Simulation summary

| Formula | Symmetry | System | Functional | Remark | Result |
|---|---|---|---|---|---|
| O on an outer site of N in free-standing monolayer WSi2N4 | - | - | r2SCAN+rVV10 | one charge is never the lowest in HSE06 (negative U); such values missed their lab check | trap level E_t − E_v (0/+) 1.74 eV; trap depth E_c − E_t (0/+) 0.51 eV; vacuum-referenced (+1/0) charge transition level -3.48 eV; trap level E_t − E_v (-/0) 1.66 eV; trap depth E_c − E_t (-/0) 0.58 eV; vacuum-referenced (0/-1) charge transition level -3.56 eV |
| shorted capacitor of monoclinic (P21/c) Hf0.5Zr0.5O2 (001) between Ti-ended TiN(111) electrodes | - | 8 cation planes thick, ordered alloy, clamped to the polar phase's lattice, twofold axis a along the polar phase's long axis, rock-salt TiN strained to fit the film, abrupt single-domain model | PBEsol on r2SCAN+rVV10 geometries | the same calculation in HSE06 missed its lab check | Φ_Bn averaged over both interfaces 0.38 eV; Φ_Bp (mean of top and bottom interfaces) 3.43 eV |
| monoclinic HfO₂ | P2₁/c | La at the Hf position complexed with an interstitial H atom, M_tot = 1 μ_B at q = -1, M_tot = 0 μ_B at q = -2, metastable state at q = -1 | DD-r2SCAN | one charge is never the lowest (negative U); such barriers missed their lab check, and real ones can be far lower | classical electron trapping barrier from configuration-coordinate potential energy curves, defect charge -1 before capture 0.38 eV; Marcus activation energy for electron capture by the defect in charge state -1 0.37 eV |
| the Σ67 (337)[1-10] symmetric tilt grain boundary in fcc Au | - | - | r2SCAN meta-GGA | not checked against measurements | single-crystal cleavage work parallel to the boundary planes 2.04 J/m² |
| Mo | Im-3m | S on Mo's site | RPBE | the same calculation in PBEsol missed its lab check | algebraically smallest eigenvalue of P_ij, the elastic dipole tensor (positive if the crystal expands) -4.3 eV; median of the three elastic dipole tensor eigenvalues (positive when the crystal tends to expand) -3.7 eV; maximum eigenvalue of the elastic dipole tensor P_ij (positive = expansive) -3.7 eV |
| Si-I | - | Ge substitutional complexed with an interstitial N atom, charge 0, spin 1/2, about Cs symmetry, nucleus: Si with 1 N at 1.77 Å and 4 Si at 2.33 to 2.66 Å, 2.66 Å from the atom with the most spin | DD-PBE0 on HSE06 geometries | rough, as it's sensitive to the k-mesh; the isotropic part lacks core polarization | Fermi-contact hyperfine coupling a for silicon-29 -21.0 MHz; axial spin-dipolar term b of the ²⁹Si A-tensor (A∥ = a_iso + 2b) -1.49 MHz |
| adsorbed CCHCHCH(C)O on Ir(211) | - | - | rev-vdW-DF2 | this method missed its lab check | formation energy taking CH₄(g), H₂O(g) and H₂(g) as reference states 4.83 eV |
| gaseous ZnEt(iBu) | - | name: ethyl(isobutyl)zinc | ωB97X-D3(BJ) | - | Hirshfeld charge q(Zn) 0.47 e; Hirshfeld partial charge on the ethyl (Et) ligand -0.25 e; Hirshfeld charge on the isobutyl ligand -0.22 e |
| amorphous In-Ga-Zn oxide (In:Ga:Zn = 1:3:6) | - | Zn atom (bonded to 5 O; to 4 O without the defect; 3.43 Å from the defect) at an O vacancy holding one H (charge -1; as H on metal; the missing O was bonded to 2 Ga and 2 Zn; nearest metals Ga at 1.3 Å, Zn at 1.8 Å, Zn at 2.0 Å, Zn at 3.1 Å and Ga at 3.6 Å) | HSE06 on r2SCAN geometries | such values missed their lab check; a learned potential made the glass; metals trap two of the electrons, and in HSE06 such forms are almost never as stable as charge +1; includes a lasting rearrangement of the glass | ⁶⁷Zn C_Q 17.8 MHz |
| gaseous GeCl(NH2)3 | - | - | PBE0-D3(BJ) | - | Ge-Cl internuclear separation (center-ligand) 2.188 Å; Ge-N internuclear separation (center-ligand) 1.810 Å; partial charge on the central Ge from IAO population analysis 1.32 e; Bader charge of the central Ge atom 2.15 e |
| wurtzite Al₀.₇₅Sc₀.₂₅N doped with Zn on 6.25% of cation sites and charge-compensated by vacancies on 2.08% of the N sites | - | fully relaxed Al₃₃Sc₁₂Zn₃N₄₇ supercell, one special quasi-random structure | r2SCAN+rVV10 | this method missed its lab check | k_t^2 14.3 % |
| gaseous Rh(OMe) | - | name: methoxorhodium | PBE0-D3(BJ)//ωB97X-D3(BJ) | the singlet is spin-contaminated, so the true gap may differ much | electronic energy difference (singlet minus triplet) 0.23 eV |
| Fd-3m Si_(1−x)Bi_x with x = 0.781% (3.9×10²⁰ substitutional Bi atoms per cm³) | - | neutral dopants in a periodic supercell, undoped r2SCAN lattice parameters, without SOC | LAK on r2SCAN geometries | not checked against measurements | zone-folding-corrected Fermi velocity ratio v_F(doped)/v_F(undoped band) 0.98; spectral weight retained by the unfolded band at E_F 80 %; Bi contribution to the band at the Fermi level 5.7 %; projected weight of the undoped band on the atom to be replaced, at the Fermi surface 0.8 % |
| Al in place of one Ti atom 1.3 Å below the Al-terminated γ-TiAl(110) surface | - | indexing convention: 4 atoms per unit cell | r2SCAN+rVV10 on rescaled rev-vdW-DF2 geometries | the same calculation in rev-vdW-DF2 missed its lab check on pure metals; the slab may have a lower magnetic state | substitution energy of Al for Ti relative to bulk Al and bulk Ti -0.03 eV; segregation energy ΔE_seg referenced to a like site 4.2 Å beneath the surface (negative values favour this site) -0.15 eV |
| the reaction SiHN(CH3)2* → SiN(CH3)2* + H* on Si-terminated C54-TiSi2(111) | - | - | RPBE//rev-vdW-DF2 | - | barrier height from the adsorbed reactant to the transition state 0.63 eV |
| a-InGaZnO₄ | - | O atom (neighbours Ga at 1.89 Å (which has 6 O), In at 2.11 Å (5 O), In at 2.26 Å (4 O); 2.88 Å from the defect) at an O vacancy (charge 0; the missing O was bonded to 2 In and 1 Ga; nearest metals Ga at 1.7 Å, In at 1.9 Å, In at 2.7 Å, In at 3.5 Å and In at 3.6 Å) | r2SCAN meta-GGA | such values missed their lab check; a learned potential made the glass | NQCC C_Q for ¹⁷O 4.01 MHz; quadrupolar asymmetry 0.31 |
| H-covered Ge(110) with one adatom bound to each topmost Ge | - | etch step (*Ge)(*GeH)2GeH + HF(g) → (*Ge)(*GeH)GeHF + *GeH2 (HF breaking the Ge-Ge chain bond), cell area 1.36 nm² | HSE06-D3(BJ)//r2SCAN+rVV10 | r2SCAN+rVV10 missed its lab check on barriers | activation barrier relative to the adsorbed reactants 2.08 eV; relative TS energy (separated reactants = 0) 1.94 eV; energy barrier for the reverse reaction 1.24 eV |
| aqueous complex formation ([Cu(H₂O)₆]^2+ + CO₃^2- = [Cu(CO₃)(H₂O)₄] + 2 H₂O) | - | ligand, in any protonation state: carbonate | ωB97M-V/SMD//B3LYP-D4 with no outer waters | this method missed its lab check; the method's mean absolute error on like measurements is 8.1 log units | log K for binding at 25 °C 22.4; Δ_rG⦵(25 °C) -127.6 kJ/mol |
| reaction Ru(acac)2(CO)2* → Ru(CH3C(O)CC(CH3)O)(acac)(CO)2* + H* on Al-terminated RuAl(100) | - | acac: acetylacetonate | RPBE//rev-vdW-DF2 | this method puts whole depositions too far uphill; a bond is so stretched that an adsorbate may be little more than its pieces | energy change of the surface reaction, each species adsorbed on its own -1.20 eV |
| gaseous N2O | - | name: nitrous oxide | CCSD(T)//ωB97X-D3(BJ) | - | vertical IP 12.94 eV; adiabatic ionisation energy 12.84 eV |
| bare W(110) surface | - | reaction Mo(PhEt)2 → C16H19Mo* + H* (by C-H scission; Mo(PhEt)2 = bis(ethylbenzene)molybdenum) at a full inhibitor layer of 3-hexyne (bound by hexyne → C6H9* + ½ H2; 3.4 per nm²), lateral cell area 1.48 nm², under 10 Pa of gas | transition-state theory on rev-vdW-DF2//r2SCAN+rVV10 | not checked against measurements; with estimated vibrations | activation energy of the reaction from the adsorbed state, from the local Arrhenius slope at 250 °C 1.70 eV; log10 of the surface reaction rate constant relative to the adsorbed state, k in s⁻¹, T = 250 °C -4.8; log10 of the reverse rate constant in s⁻¹ at 250 °C 8.3 |
| AlN(10-10), with one NH2 on each top Al and one H on each top N | - | gain peak (mostly the antisymmetric C-H stretch of CH3 bonded to Si; the lower in wavenumber of 2 such) in the infrared difference spectrum (after less before, reacting groups only, field normal to the surface, 20 cm-1 line width) of the step N-H* + SiMe3(NMe2) → N-SiMe3* + HNMe2, 0.9 nm² cell | r2SCAN+rVV10 | the product may have lower forms | harmonic wavenumber 3082 cm-1 |
| anatase TiO2 | - | (001) film at +0.5% biaxial strain, space group I41/amd, the ideal anatase cell's axes a ≤ b | GGA-PBEsol | not checked against measurements | cell length a 3.789 Å; unit cell parameter b 3.789 Å; unit cell parameter c 9.481 Å; volume per formula unit 34.02 Å^3 |
| isolated neutral Ar–Ga atom pair | - | lowest-lying state found, classical elastic scattering, repulsive part of the interaction, vs. relative kinetic energy | scalar-relativistic ωB97M-V | not checked against measurements | MTCS at 100 eV 3.60 Å²; MTCS at 300 eV 2.03 Å²; MTCS at 1000 eV 1.03 Å²; MTCS at 3000 eV 0.501 Å² |
| corundum (Al₂O₃) | - | interstitial N atom, charge +2, spin 1/2, about C1 symmetry, nucleus: N with 2 O at 1.33 to 1.37 Å and 1 Al at 1.92 Å, part of the defect and with the most spin | DD-PBE0 on HSE06 geometries | a lower, rearranged state exists | isotropic hyperfine parameter A_iso of ¹⁴N 57.7 MHz; ¹⁴N anisotropic hyperfine constant b (A∥ = a + 2b) 45.0 MHz; ¹⁴N nuclear quadrupole coupling constant 5.27 MHz; Voronoi spin population of the atom 0.699 electrons |
| amorphous phase of In-Ga-Zn-O with 2:1:3 cation stoichiometry | - | Ga atom (with a share of the trapped electrons; neighbours O at 1.88, 1.94, 1.95 and 2.14 Å; nearest metal In at 2.80 Å; 1.66 Å from the defect) at an O vacancy (charge 0; the missing O was bonded to 1 In, 1 Ga and 2 Zn; nearest metals Ga at 1.7 Å, In at 1.9 Å, Zn at 2.0 Å, Zn at 2.6 Å and Ga at 2.8 Å) | r2SCAN meta-GGA | a learned potential made the glass; it may ionize in a larger cell | sphere-projected s population difference for the same atom (defective minus defect-free) 0.06 |
| antipolar orthorhombic (Pbca) ZrO₂ doped with 3.12 cat.% Mg, charge-compensated by oxygen vacancies on 1.56% of the O sites | - | in-plane cell vectors of the polar phase's (111) plane scaled by 0% biaxial strain, own orientation of lowest energy, one special quasi-random Zr₃₁MgO₆₃ cell | r2SCAN+rVV10 | not checked against measurements | ΔE relative to the polar Pca2_1 film -9.3 meV per formula unit |
| methylated a-SiO₂ slab modeling SiOCH, bearing 2.8 Si-CH₃ groups and 1.4 OH groups per nm² | - | reaction O-H* + Ru(cymene)(chd) → O-Ru(cymene)(chd·H)* (Ru(cymene)(chd) = (1,3-cyclohexadiene)(p-cymene)ruthenium), surface cell area 1.45 nm² | HSE06-D3(BJ)//r2SCAN+rVV10 | r2SCAN+rVV10 missed its lab check on barriers; a lower path may exist; one patch of a glass that a learned potential made; the slab may have a lower form | activation energy from the adsorbed state 1.03 eV; E_TS − E(separated reactants) 0.00 eV |
| gaseous Pb(OH)⁻ | - | triplet, anion of: hydroxolead | B2GP-PLYP-D3(BJ)//ωB97X-D3(BJ) | the singlet is spin-contaminated, so the true gap is probably about twice this | electronic energy difference (singlet minus triplet) 0.20 eV |
| amorphous Ga-Zn-O with Ga:Zn = 5:1 | - | Ga atom (neighbours O at 1.82, 1.83, 1.86 and 1.89 Å; nearest metal Ga at 2.90 Å; 4.24 Å from the defect) at an O vacancy holding one H (charge 0; as H on metal; the missing O was bonded to 2 Ga and 1 Zn; nearest metals Ga at 1.7 Å, Ga at 1.8 Å, Zn at 2.4 Å, Ga at 2.9 Å and Ga at 3.1 Å) | LAK on r2SCAN geometries | a learned potential made the glass; this form is never the stable one in HSE06 | atomic s spin population ρ_s in the PAW sphere 0.001 electrons; spin-up minus spin-down p occupancy of the atom's PAW sphere 0.002 electrons; d-orbital spin population in the atom's PAW sphere 0.001 electrons |
| amorphous phase of In-Ga-Zn-O with 5:1:3 cation stoichiometry | - | O atom (neighbours In at 2.13 Å (which has 5 O), Zn at 2.14 Å (5 O), In at 2.19 Å (6 O), In at 2.41 Å (6 O); 3.87 Å from the defect) at interstitial H (charge -1; as H on metal; nearest metals In at 2.0 Å, In at 2.1 Å, In at 2.3 Å, Zn at 2.8 Å and Ga at 3.4 Å) | r2SCAN meta-GGA | not checked against measurements; a learned potential made the glass; usually not the lowest form at this charge; without the cell's charged background, about 0.2 eV higher per unit of positive charge; with the core hole its sign may differ | O 1s binding energy shift without final-state effects, relative to the O average in the defect-free film -0.36 eV; ΔE_B(O 1s, initial state) with respect to the same site in the defect-free cell -0.26 eV |
| YGa2 | P6/mmm | r2SCAN structure | r2SCAN meta-GGA | the lattice has imaginary phonons at 295 K in one or more functionals | v_F (Fermi-surface average) 7.30 ×10⁵ m/s |